{"compound": "triclinic Rb₂AsPS₄", "space_group": "P1, No. 1", "method": "LDA", "energy of formation [eV/atom]": -0.7}
{"compound": "In5As4Sb", "space_group": "I-4", "method": "MS0", "remark": "doubtful: it includes the strain energy of another functional's geometry", "energy of formation [eV/atom]": -0.2}
{"compound": "monoclinic MgGe₄O₉", "space_group": "C2, No. 5", "method": "LDA", "remark": "doubtful: it includes the strain energy of another functional's geometry", "energy of formation [eV/atom]": -2.0}
{"compound": "orthorhombic MoTiP", "space_group": "Pmmn, No. 59", "method": "HSE06", "remark": "doubtful: it includes the strain energy of another functional's geometry", "energy of formation [eV/atom]": -0.8}
{"compound": "monoclinic Zn₄MgSe₂STe₂", "space_group": "Cm, No. 8", "method": "r2SCAN", "energy of formation [eV/atom]": -0.9}
{"compound": "La2CuAgPt4Zn4", "space_group": "P2/m", "method": "PBEsol", "energy of formation [eV/atom]": -0.6}
{"compound": "Na3TeO4Cl", "space_group": "P-43m", "method": "r2SCAN", "energy of formation [eV/atom]": -1.6}
{"compound": "orthorhombic AgLiLa₄Mg₆", "space_group": "Fmm2, No. 42", "method": "HSE06", "energy of formation [eV/atom]": -0.1}
{"compound": "tetragonal AlInCu₂Se₄", "space_group": "I-42m, No. 121", "method": "PBEsol", "energy of formation [eV/atom]": -0.5}
{"compound": "Ga7P2As2Sb3", "space_group": "R3m", "method": "LDA", "remark": "doubtful: it includes the strain energy of another functional's geometry", "energy of formation [eV/atom]": -0.2}
{"compound": "orthorhombic MoWTaHf", "space_group": "Cmm2, No. 35", "method": "HSE06", "energy of formation [eV/atom]": 0.1}
{"compound": "cubic NiSiP", "space_group": "F-43m, No. 216", "method": "SOGGA11", "energy of formation [eV/atom]": -0.2}